hybrid DFT (HSE06) predicts that infinite-layer BaCuO2 has a V/N of 15 A^3/atom.
DFT (PBEsol) gives a N substitutional on O (N_{O}) (3-fold site) in V2O5 [C2/m] (1 out of 20) a substitution energy of 4.7 eV.
DFT (PBEsol) gives neutral Ge on the Si site (Ge_{Si}) (site 3 of 5) in VW2GeSi5 [I4mm] (cell size N_atoms = 36) a near-Fermi-level density of states (DOS, window half-width ≈ 0.4 eV) of 0.263 states/eV per atom.
HISS predicts that Zr2S [P-3m1] has a near-Fermi-level density of states (DOS, window half-width ≈ 0.2 eV) of 0.254 states/eV per atom and a ⟨vF⟩ of 5.614 10⁵ m/s.
r²SCANh+SOC predicts that MgHgZn2Se3S [Cm] has an enthalpy of mixing ΔH_mix from the Cm end members MgHgZn2Se4 and MgHgZn2S4 of -8.876 meV per atom.
PBEsol+D3(BJ) predicts that Mg2GeSiN4 (110) [Pmn2_1] (8.4 Å slab) has a computed bandgap of 1.9 eV.
HSEsol gives Y3Bi2S (10-10) [P-3m1] (14.6 Å slab) (remark: doubtful) a near-Fermi-level density of states (DOS, window half-width ≈ 0.2 eV) of 0.330 states/eV per atom.
DFT (PBEsol) predicts that Au3Al2 (100) [Pnma] (11.9 Å slab) has a WF of 4.4 eV.